compound & symmetry & case & functional & remark & result \\
\hline
Li$_4$Ca$_2$MgSi$_2$N$_6$ & C2/m & $\mathrm{In_{Si}}$, 1 in every 4 substituted & r2SCAN & - & net spin moment of the cell 1 μB; largest spin moment on one atom 0.197 μB \\
Al$_6$P$_2$As$_3$Sb & P3m1 & $\mathrm{Sn_{As}}$ (site 3 of 3), 1 in every 9 substituted & PBEsol & doubtful & net spin moment of the cell 0.234 μB; largest spin moment on one atom 0.028 μB \\
Ruddlesden–Popper Sr3Ti2O7 & I4/mmm & Co substituting for Ti, 1 in 4 & LDA & - & net spin moment of the cell 1 μB; largest spin moment on one atom 0.688 μB \\
Ga$_4$BAs$_3$Sb$_2$ & R3m & $\mathrm{Vac_{As}}^{0}$ (site 1 of 3), calculated in a cell of 40 atoms & HSE06 & doubtful & net spin moment of the cell 0.500 μB; largest spin moment on one atom 0.122 μB \\
pyrite-type PbO$_2$ & Pa$\bar{3}$ & $\mathrm{Zn_{Pb}}$, x_Zn = 25% & PBEsol+SOC & - & net spin moment of the cell 2.016 μB; largest spin moment on one atom 0.285 μB; largest orbital moment on one atom, in size 0.005 μB \\
Sr$_2$RuAlO$_6$ & Fm$\bar{3}$m & $\mathrm{Vac_{Sr}}^{0}$, calculated in a cell of 40 atoms & revTPSS & not the ground state; doubtful: the moment doesn't fit the electron count, so bands are partly filled on this k-mesh & net spin moment of the cell 9.689 μB; largest spin moment on one atom 1.520 μB \\
tetragonal PtS & - & $\mathrm{Sn_{S}}$, 1 in every 16 substituted & PBEsol & doubtful: the moment doesn't fit the electron count, so bands are partly filled on this k-mesh & net spin moment of the cell 0.838 μB; largest spin moment on one atom 0.066 μB \\
KNa$_2$LaCl$_6$ & R3 & $\mathrm{Vac_{Cl}}^{0}$ (site 2 of 2), calculated in a cell of 30 atoms & r2SCAN & - & net spin moment of the cell 1 μB; largest spin moment on one atom 0.213 μB \\